CCHC adsorbed on Ru(0001) with an O precoverage of 3.9 nm⁻² (supercell area of 1.02 nm²) was studied in rev-vdW-DF2 (remark: this method missed its lab check on clean surfaces), where its formation energy (against CH4(g) and H2(g)) equals 3.84 eV and its change in adsorption energy from the clean surface (positive if weaker) equals 0.57 eV.

Rh(CH2CHCHCH2)Cp adsorbed on Rh(111) was studied in RPBE//rev-vdW-DF2 (remark: the same calculation in rev-vdW-DF2 missed its lab check; some starts fell apart, so it may be short-lived), where its formation energy (against Rh(CH2CHCHCH2)Cp(g)) equals -0.57 eV and its formation energy (against Rh(s), CH4(g) and H2(g)) equals 11.21 eV.

Al(CH3)2* on Al–Ni-terminated NiAl(110) with 3.7 preadsorbed Cp groups per nm² (supercell area of 1.64 nm²) was studied in r2SCAN+rVV10//rev-vdW-DF2 (remark: the same calculation in rev-vdW-DF2 missed its lab check on clean surfaces; an adsorbed state may be short-lived), where its formation energy (against Al(s), CH4(g) and H2(g)) equals 1.00 eV.

MoH2(cyclo[CCHCHCHCH])Cp adsorbed on Si-terminated hexagonal MoSi2(10-11) was studied in RPBE//rev-vdW-DF2 (remark: the same calculation in rev-vdW-DF2 missed its lab check), where its formation energy (against Mo(s), CH4(g) and H2(g)) equals 12.54 eV.

Within HSE06 (relaxed in HSE06), interstitial O in amorphous InGaZnO4 (at a site where it rests at charge 0 as a peroxide ion, with O bonded to Ga at 1.91 Å, In at 2.13 Å, and O bonded to In at 2.19 Å, In at 2.33 Å, Fermi level at the conduction band minimum, against ½O2) (remark: a learned potential made the glass; not checked against measurements, and a related check on crystals missed; one site in one model; includes a lasting rearrangement of the glass) is found to have a formation energy (charge -2) of -1.13 eV.

O-site Cl in amorphous In-Ga mixed oxide ([In]:[Ga] = 1:2) (threefold O site in the pristine host with Ga at 1.83 Å and In at 2.06 and 2.15 Å, E_F = E_C, ½Cl2 and ½O2 as references) was studied in HSE06 (relaxed in HSE06) (remark: a learned potential made the glass; not checked against measurements; one site in one model), where its formation energy (charge +1) equals 2.35 eV and its formation energy (charge -1) equals 2.96 eV.

Within r2SCAN+rVV10//rev-vdW-DF2, the MoO(acac) adsorbate on Mo(110) (acac: acetylacetonate) (remark: the same calculation in rev-vdW-DF2 missed its lab check) is found to have a formation energy (against Mo(s), CH4(g), H2O(g) and H2(g)) of 1.75 eV.

an interstitial O2 molecule in amorphous Ga-Zn oxide (Ga:Zn = 5:1) (at a site beside a void where it rests at charge 0 as a triplet O2 molecule, with O bonded to Zn at 2.46 Å, and O bonded to no metal, Fermi level at the conduction band minimum, against O2 gas) was studied in HSE (remark: a learned potential made the glass; not checked against measurements, and a related check on crystals missed; without dispersion; one site in one model), where its formation energy (charge 0) equals 1.72 eV, its formation energy (charge -1) equals 0.58 eV and its formation energy (charge -2) equals -0.44 eV.